Simulation summary

Task: estimate the r²SCAN+rVV10 result for Pt2SnO6 (space group C2/m).
Answer: elastic stiffness C44 69.3 GPa, elastic stiffness C55 86.2 GPa, elastic stiffness C66 86.6 GPa, elastic stiffness C15 78.9 GPa, elastic stiffness C25 28.3 GPa and elastic stiffness C35 76.3 GPa